Simulation summary

At the r2SCAN+rVV10 level, a free-standing (-111) film of 6 cation layers cut from monoclinic (P21/c) ZrO2 (2×1 cell, bare, doped with 2 La for Zr and 1 O vacancy per 89 Å² cell, dopants in the middle layers) (remark: not checked against measurements) shows an effective coordination number averaged over La sites of 6.25, an avg. bond length (La) of 2.379 Å, an average Bader effective charge of La of 2.14 e, a minimum distance between lanthanum atoms of 3.77 Å, a d$_{min}$(La–V_O) of 1.65 Å and a mean per-bond change in bond vector at large distances from the dopants of 0.02 Å.